Computed values

monoclinic indium gallium zinc oxide (No. 10), complex formed by a lithium atom occupying a zinc lattice site and a tungsten atom occupying an indium lattice site, Ga and Zn ordered in rows, charge 0, spin 1, on the In site with 6 O at a mean 2.19 Å, about C1 symmetry, nucleus: Zn with 4 O at 1.96 to 2.03 Å, 3.55 Å from the atom with the most spin by hybrid DFT (HSE06) (remark: sensitive to the k-mesh) -> quadrupole coupling eQVzz/h of ⁶⁷Zn 7.16 MHz, field-gradient asymmetry η 0.52, net spin on the atom (in its Voronoi cell) 0.002 electrons, net s spin on the atom (in its PAW sphere) 0.001 electrons, net p spin on the atom (in its PAW sphere) 0.001 electrons